Simulation summary

With HISS, we obtain for AlGa3In3Sb7 (space group P1, triclinic) a calculated maximum gap around the Fermi energy of 1.092 eV and a calculated E_gap (HOMO-LUMO) of 1.092 eV.
Calculations on W on the Mg site (W_Mg) in karrooite (magnesium dititanate) (1 out of 6) with HISS yield a calculated maximum gap around the Fermi energy of 3.051 eV, a calculated E_gap (HOMO-LUMO) of 1.086 eV and a cell spin magnetic moment of 4 μ_B. Measurements on undoped MgTi2O5 (pseudobrookite, Cmcm) find a band gap of 3.4 eV.
With PBEsol, we obtain for Sb on the Bi site (Sb_Bi) in Bi2Se3O10 (space group C2/c, monoclinic) (1 out of 4) a calculated maximum gap around the Fermi energy of 3.294 eV and a calculated E_gap (HOMO-LUMO) of 3.294 eV.
With HSE06+D3(BJ), we obtain for a neutral vacant B site (Va_B) in HgB2C8N8 (space group P-3m1, trigonal) (38-atom supercell) a calculated maximum gap around the Fermi energy of 2.302 eV, a cell spin magnetic moment of 1 μ_B and a maximum local spin moment of 0.622 μ_B.